[GGA-PBEsol] NdCuSi in P63/mmc, (11-20) surface plane, film 4.1 angstroms in thickness: electron work function = 3.61 eV
[LDA] Co3AuSn2 in P-3m1, (10-10) surface plane, film 11.2 angstroms in thickness: electron work function = 4.59 eV
[GGA-PBEsol] TaWMo2 in P4/mmm, (110) surface plane, film 9.0 angstroms in thickness: electron work function = 4.70 eV
[r²SCAN+SOC] ZrNi2Al5 in I4/mmm, (100) surface plane, film 10.0 angstroms in thickness: electron work function = 4.42 eV
[GGA-PBEsol] PtNi5 in P4/mmm, (110) surface plane, film 10.9 angstroms in thickness: electron work function = 5.23 eV
[GGA-PBEsol] SrPtZn in P-6m2, (11-20) surface plane, film 8.6 angstroms in thickness: electron work function = 3.25 eV
[r²SCAN] VTi3C3N in R3m, (11-20) surface plane, film 6.0 angstroms in thickness: electron work function = 3.75 eV
[HSE] CuSnSb in F-43m, (110) surface plane, film 4.6 angstroms in thickness (remark: doubtful): electron work function = 4.59 eV
[HISS] Ta4SnC2As in P-6m2, (11-20) surface, 4.9 Å film: electron work function = 3.99 eV
[GGA-PBEsol] Y2ScAu in Imm2, (010) surface, 12.7 Å film: electron work function = 3.49 eV
[GGA-PBEsol] YNi2CuGa4 in R-3m, (11-20) surface plane, film 10.1 angstroms in thickness: electron work function = 4.30 eV
[r²SCAN] ordered Sr3In0.5Al0.5 in I4/mmm, (100) surface plane, film 11.4 angstroms in thickness: electron work function = 2.68 eV
[r²SCAN] W2O3I4 in C2/m, freestanding sheet, 1 monolayer: electron work function = 4.86 eV
[rev-vdW-DF2] titanium(III) oxide chloride (TiOCl) in Pmmn, freestanding sheet, 1 monolayer: electron work function = 5.38 eV
[BEEF-vdW] In2Sb4Se4Te5, Ge-for-Sb substitution (Ge_Sb) (site 2 of 4) in a sheet, 1-in-8 replacement (remark: doubtful: the cells may differ in a second way, such as a distortion that only some of them made, so their differences needn't come from the stated change): electron work function = 5.29 eV
[r²SCAN] IrCo5 in Cm, (010) surface, 5.1 Å film: electron work function = 4.61 eV